crystal	symmetry	system	theory	remark	result
trigonal Cd$_{2}$Cu$_{2}$Ca$_{3}$P$_{4}$	P$\bar{3}$m1	-	GW (G0W0 from r²SCAN)	-	theoretical smallest direct gap 1.345 eV
TiCu2Al	P4/mmm	-	LAK	doubtful: it includes the strain energy of another functional's geometry	energy of formation -0.2 eV/atom
hexagonal InAg	P6/mmm	-	SCAN	-	density of states within about 0.2 eV of the Fermi level 0.325 states/eV per atom
tetragonal GaCo$_{4}$	I4/m	biaxially strained by -3.6% in the (001) plane, cell otherwise fixed	PBEsol+DMFT	-	largest lasting moment of a d shell in the paramagnet 0.424 μB; largest instantaneous moment of a d shell 1.480 μB; mass enhancement of the quasiparticles 1.741
tetragonal Ge$_{5}$S$_{2}$SeTe$_{2}$	I4mm	-	PET-MAD-S 1.6 (machine-learned potential)	-	lowest optical phonon at the zone centre (negative if imaginary) -143.0 cm⁻¹
hexagonal Zn$_{3}$Cu$_{2}$AgHf$_{3}$	P$\bar{6}$2m	-	DFT (r2SCAN)	-	energy of formation -0.2 eV/atom
orthorhombic ordered WSi$_{1.5}$Ge$_{0.5}$	Amm2	uniaxially strained by +1.2% along [100]	PET-OMAD-S (machine-learned potential)	-	volume 14 Å³/atom
tetragonal Ni$_{6}$IrFe	P4/mmm	-	DFT (r2SCAN)	-	net moment 1.1 μB/atom